DFT results

[PBE+D3(BJ)] P in Cmce, neutral P vacancy, 48-atom cell: density of electronic states g(E) within roughly 0.4 eV on either side of the Fermi level = 0.107 states/eV per atom
[DFT-PBEsol] MgAl7 in R-3m: density of electronic states g(E) within roughly 0.4 eV on either side of the Fermi level = 0.402 states/eV per atom
[PBE+D3(BJ)] NbSSe in Pm (remark: doubtful): density of electronic states g(E) within roughly 0.4 eV on either side of the Fermi level = 0.661 states/eV per atom
[RPBE] MoSiC2 in P3m1, antimony-for-silicon substitution (Sb_Si) (site 3 of 3), 1 out of 12: density of electronic states g(E) within roughly 0.4 eV on either side of the Fermi level = 0.414 states/eV per atom
[DFT (LDA)] NbSi7C8 in P3m1: density of electronic states g(E) within roughly 0.4 eV on either side of the Fermi level = 0.127 states/eV per atom
[DFT-PBE] Si5Ge2CSn2 in Imm2: density of electronic states g(E) within roughly 0.4 eV on either side of the Fermi level = 0.148 states/eV per atom
[DFT-PBEsol] delafossite AuAlO2 in R-3m (remark: doubtful: the average over energy may be far from the value at the Fermi level itself, and can even change the other way): density of electronic states g(E) within roughly 0.4 eV on either side of the Fermi level = 0.014 states/eV per atom
[PW91] Ir4ZnAlB4 in C2/m, neutral hydrogen in an interstitial position (H_i), periodic cell with 30 atoms: density of electronic states g(E) within roughly 0.4 eV on either side of the Fermi level = 0.212 states/eV per atom
[DFT-PBEsol] MgSi in P-1: density of electronic states g(E) within roughly 0.4 eV on either side of the Fermi level = 0.294 states/eV per atom
[DFT-r2SCAN] ordered PtS0.5SeTe0.5 in Pm, arsenic-for-tellurium substitution (As_Te), with 12.5% arsenic: density of electronic states g(E) within roughly 0.4 eV on either side of the Fermi level = 0.233 states/eV per atom
[DFT-PBEsol] ordered Hf0.5Ti0.5VO4 in Pm: density of electronic states g(E) within roughly 0.4 eV on either side of the Fermi level = 0.226 states/eV per atom, spin polarization ratio near the Fermi energy = 73.89 %, largest single-site spin moment (m_max) = 1.006 Bohr magnetons, formation energy referenced to the Pmc21 phases of TiVO4 and HfVO4 = -0.646 meV per atom
[DFT-r2SCAN] Heusler MnNi2Sb, germanium-for-antimony substitution (Ge_Sb), 1 out of 8: density of electronic states g(E) within roughly 0.4 eV on either side of the Fermi level = 0.490 states/eV per atom, spin polarization ratio near the Fermi energy = -13.76 %, total spin moment per cell = 34.96 Bohr magnetons, largest single-site spin moment (m_max) = 3.859 Bohr magnetons